{"formula": "Al/Ni-terminated Cmmm Ni5Al3(001) with a flat, clean surface", "case": "cut with its top layer 1.86 Å above the next (Al/Ni) layer, termination variant 1, primitive surface cell, with the a axis shorter than b", "xc": "LAK + Boltzmann transport", "remark": "the same calculation in r2SCAN missed its lab check on pure metals", "1 − p, with p the Fuchs specularity parameter (0 for specular reflection)": 0.302, "surface-scattering contribution to the resistivity–thickness product per surface, thick-film limit, averaged over current directions [μΩ cm nm]": 9.03, "thickness-normalized surface resistivity contribution, Δρ·t per surface, thick film, [100] current direction [μΩ cm nm]": 8.65, "thickness-normalized surface resistivity contribution, Δρ·t per surface, thick film, [010] current direction [μΩ cm nm]": 9.43, "drift-momentum loss fraction 1 − p on electron scattering, as calculated before relaxation (specular = 0)": 0.246, "surface-scattering contribution to the resistivity–thickness product per surface, thick-film limit, for fully diffuse scattering (p = 0) [μΩ cm nm]": 29.94}
{"formula": "fcc Ir(111) roughened by a compact island of about half a monolayer of its own atoms", "case": "102 Å² surface supercell", "xc": "PBEsol + spin-orbit coupling + Boltzmann transport", "remark": "the same calculation in r2SCAN missed its lab check", "1 − p, with p the Fuchs specularity parameter (0 for specular reflection)": 0.806, "thickness-normalised excess resistivity Δρ·d for one surface of a thick film [μΩ cm nm]": 5.02}
{"formula": "CsCl-type RuSi with a smooth, uncontaminated (110) surface", "case": "96 Å² surface supercell", "xc": "PBEsol + Boltzmann transport", "remark": "the same calculation in r2SCAN missed its lab check on pure metals", "1 − p, with p the Fuchs specularity parameter (0 for specular reflection)": 0.257, "surface-scattering contribution to the resistivity–thickness product per surface, thick-film limit, averaged over current directions [μΩ cm nm]": 7.97, "thickness-normalized surface resistivity contribution, Δρ·t per surface, thick film, [001] current direction [μΩ cm nm]": 3.32, "thickness-normalized surface resistivity contribution, Δρ·t per surface, thick film, [1-10] current direction [μΩ cm nm]": 12.62, "drift-momentum loss fraction 1 − p on electron scattering, as calculated before relaxation (specular = 0)": 0.338, "surface-scattering contribution to the resistivity–thickness product per surface, thick-film limit, for fully diffuse scattering (p = 0) [μΩ cm nm]": 31.03}
{"formula": "Al2O3-capped hcp Ru(11-20) with a thin, melt-quenched cap", "case": "layer coverage 50 nm⁻², mean over 2 configurations, surface supercell area 80 Å²", "xc": "PBEsol + Boltzmann transport", "remark": "the same calculation in r2SCAN missed its lab check; a learned potential made the layer", "1 − p, with p the Fuchs specularity parameter (0 for specular reflection)": 0.806, "surface-scattering contribution to the resistivity–thickness product per surface, thick-film limit, averaged over current directions [μΩ cm nm]": 6.23, "thickness-normalized surface resistivity contribution, Δρ·t per surface, thick film, [0001] current direction [μΩ cm nm]": 3.47, "thickness-normalized surface resistivity contribution, Δρ·t per surface, thick film, [1-100] current direction [μΩ cm nm]": 8.99}
{"formula": "bcc W(110) roughened by 0.75 monolayer of its own atoms on random lattice sites", "case": "mean of 2 samples, 114 Å² surface cell", "xc": "LAK + Boltzmann transport", "remark": "the same calculation in r2SCAN missed its lab check", "1 − p, with p the Fuchs specularity parameter (0 for specular reflection)": 0.632, "surface-scattering contribution to the resistivity–thickness product per surface, thick-film limit, averaged over current directions [μΩ cm nm]": 10.32, "thickness-normalized surface resistivity contribution, Δρ·t per surface, thick film, [001] current direction [μΩ cm nm]": 13.83, "thickness-normalized surface resistivity contribution, Δρ·t per surface, thick film, [1-10] current direction [μΩ cm nm]": 6.79}
{"formula": "NiSi(010) surface (MnP prototype) with one oxygen adatom per simulation cell", "case": "114 Å² surface supercell", "xc": "LAK + Boltzmann transport", "remark": "the same calculation in r2SCAN missed its lab check on pure metals", "1 − p, with p the Fuchs specularity parameter (0 for specular reflection)": 0.717, "surface-scattering contribution to the resistivity–thickness product per surface, thick-film limit, averaged over current directions [μΩ cm nm]": 15.59, "thickness-normalized surface resistivity contribution, Δρ·t per surface, thick film, [100] current direction [μΩ cm nm]": 11.84, "thickness-normalized surface resistivity contribution, Δρ·t per surface, thick film, [001] current direction [μΩ cm nm]": 19.34, "diffuse scattering cross section per defect [Å²]": 36.1, "excess ρ·t over the clean surface for a normalized defect density of 1 nm⁻² [μΩ cm nm]": 7.86}
{"formula": "bcc Mo(211) capped with a thin melt-quenched Al2O3 layer", "case": "layer coverage 51 nm⁻², mean over 2 configurations, surface supercell area 146 Å²", "xc": "PBEsol + Boltzmann transport", "remark": "the same calculation in r2SCAN missed its lab check; a learned potential made the layer", "1 − p, with p the Fuchs specularity parameter (0 for specular reflection)": 0.745, "surface-scattering contribution to the resistivity–thickness product per surface, thick-film limit, averaged over current directions [μΩ cm nm]": 8.30, "thickness-normalized surface resistivity contribution, Δρ·t per surface, thick film, [1-1-1] current direction [μΩ cm nm]": 7.35, "thickness-normalized surface resistivity contribution, Δρ·t per surface, thick film, [01-1] current direction [μΩ cm nm]": 9.25}
{"formula": "L12 Al3Zr(111) under a thin melt-quenched SiO2 layer", "case": "layer coverage 39 nm⁻², mean over 2 configurations, surface supercell area 116 Å²", "xc": "r²SCAN + Boltzmann transport", "remark": "this method missed its lab check on pure metals; a learned potential made the layer; a wider cell would probably scatter more", "1 − p, with p the Fuchs specularity parameter (0 for specular reflection)": 0.633, "thickness-normalised excess resistivity Δρ·d for one surface of a thick film [μΩ cm nm]": 11.11}
{"formula": "IrAl(110) substrate with the CsCl-type structure and a thin melt-quenched TaN coating", "case": "layer coverage 43 nm⁻², mean over 2 configurations, surface supercell area 101 Å²", "xc": "PBEsol + Boltzmann transport", "remark": "the same calculation in r2SCAN missed its lab check on pure metals; a learned potential made the layer; a wider cell would probably scatter more", "1 − p, with p the Fuchs specularity parameter (0 for specular reflection)": 0.411, "surface-scattering contribution to the resistivity–thickness product per surface, thick-film limit, averaged over current directions [μΩ cm nm]": 16.78, "thickness-normalized surface resistivity contribution, Δρ·t per surface, thick film, [001] current direction [μΩ cm nm]": 11.55, "thickness-normalized surface resistivity contribution, Δρ·t per surface, thick film, [1-10] current direction [μΩ cm nm]": 21.84}
{"formula": "S adatom on fcc Al(111), one per surface cell", "case": "111 Å² surface supercell", "xc": "r²SCAN + Boltzmann transport", "remark": "this method missed its lab check", "1 − p, with p the Fuchs specularity parameter (0 for specular reflection)": 0.624, "thickness-normalised excess resistivity Δρ·d for one surface of a thick film [μΩ cm nm]": 5.91, "diffuse scattering cross section per defect [Å²]": 16.4, "excess ρ·t over the clean surface for a normalized defect density of 1 nm⁻² [μΩ cm nm]": 1.55}
{"formula": "bcc Mo(211) capped with a thin melt-quenched Si3N4 layer", "case": "layer coverage 48 nm⁻², mean over 2 configurations, surface supercell area 146 Å²", "xc": "PBEsol + Boltzmann transport", "remark": "the same calculation in r2SCAN missed its lab check; a learned potential made the layer", "1 − p, with p the Fuchs specularity parameter (0 for specular reflection)": 0.754, "surface-scattering contribution to the resistivity–thickness product per surface, thick-film limit, averaged over current directions [μΩ cm nm]": 8.40, "thickness-normalized surface resistivity contribution, Δρ·t per surface, thick film, [1-1-1] current direction [μΩ cm nm]": 7.44, "thickness-normalized surface resistivity contribution, Δρ·t per surface, thick film, [01-1] current direction [μΩ cm nm]": 9.36}
{"formula": "CsCl-type NiAl(110) with a flat, clean surface", "case": "primitive surface cell", "xc": "LAK + Boltzmann transport", "remark": "the same calculation in r2SCAN missed its lab check on pure metals", "1 − p, with p the Fuchs specularity parameter (0 for specular reflection)": 0.228, "surface-scattering contribution to the resistivity–thickness product per surface, thick-film limit, averaged over current directions [μΩ cm nm]": 3.18, "thickness-normalized surface resistivity contribution, Δρ·t per surface, thick film, [001] current direction [μΩ cm nm]": 2.64, "thickness-normalized surface resistivity contribution, Δρ·t per surface, thick film, [1-10] current direction [μΩ cm nm]": 3.72, "drift-momentum loss fraction 1 − p on electron scattering, as calculated before relaxation (specular = 0)": 0.185, "surface-scattering contribution to the resistivity–thickness product per surface, thick-film limit, for fully diffuse scattering (p = 0) [μΩ cm nm]": 13.92}
{"formula": "clean Ir-terminated IrAl(111) surface (CsCl-type structure)", "case": "primitive surface mesh", "xc": "PBEsol + Boltzmann transport", "remark": "the same calculation in r2SCAN missed its lab check on pure metals", "1 − p, with p the Fuchs specularity parameter (0 for specular reflection)": 0.702, "thickness-normalised excess resistivity Δρ·d for one surface of a thick film [μΩ cm nm]": 28.87, "drift-momentum loss fraction 1 − p on electron scattering, as calculated before relaxation (specular = 0)": 0.706, "surface-scattering contribution to the resistivity–thickness product per surface, thick-film limit, for fully diffuse scattering (p = 0) [μΩ cm nm]": 41.12}
{"formula": "H/RuAl(110), CsCl-type substrate, H coverage of 8.0 atoms/nm² after random deposition and anneal", "case": "averaged over 2 independent structures, in-plane cell area 101 Å²", "xc": "LAK + Boltzmann transport", "remark": "the same calculation in r2SCAN missed its lab check on pure metals", "1 − p, with p the Fuchs specularity parameter (0 for specular reflection)": 0.556, "surface-scattering contribution to the resistivity–thickness product per surface, thick-film limit, averaged over current directions [μΩ cm nm]": 6.09, "thickness-normalized surface resistivity contribution, Δρ·t per surface, thick film, [001] current direction [μΩ cm nm]": 1.96, "thickness-normalized surface resistivity contribution, Δρ·t per surface, thick film, [1-10] current direction [μΩ cm nm]": 10.22}
{"formula": "θ-CuAl2(100) (Al-term.) + 1 Cl(ads) per cell", "case": "cleavage plane chosen to leave the surface layer 1.09 Å above the adjacent (Al) layer, 115 Å² in-plane cell", "xc": "r²SCAN + Boltzmann transport", "remark": "this method missed its lab check on pure metals; the bare face reconstructs in this cell; includes a change of the whole surface's reconstruction", "1 − p, with p the Fuchs specularity parameter (0 for specular reflection)": 0.475, "surface-scattering contribution to the resistivity–thickness product per surface, thick-film limit, averaged over current directions [μΩ cm nm]": 6.93, "thickness-normalized surface resistivity contribution, Δρ·t per surface, thick film, [001] current direction [μΩ cm nm]": 5.76, "thickness-normalized surface resistivity contribution, Δρ·t per surface, thick film, [010] current direction [μΩ cm nm]": 8.11, "diffuse scattering cross section per defect [Å²]": 0.8, "excess ρ·t over the clean surface for a normalized defect density of 1 nm⁻² [μΩ cm nm]": 0.12}
{"formula": "Al-terminated L12 Al3Sc(100) under a thin melt-quenched SiO2 layer", "case": "layer coverage 38 nm⁻², mean over 2 configurations, surface supercell area 134 Å²", "xc": "r²SCAN + Boltzmann transport", "remark": "this method missed its lab check on pure metals; a learned potential made the layer", "1 − p, with p the Fuchs specularity parameter (0 for specular reflection)": 0.677, "thickness-normalised excess resistivity Δρ·d for one surface of a thick film [μΩ cm nm]": 18.16}